First-principles data

Compound & Space group & System & Functional & Result \\
\hline
La2Fe2Al2C & C2/m & (010) surface, 4.2 Å film & r2SCAN+rVV10 & density of states within about 0.2 eV of the Fermi level 0.737 states/eV per atom \\
WCrB2 & No. 109 & - & PET-OMat-S (machine-learned potential) & energy of formation -0.42 eV/atom \\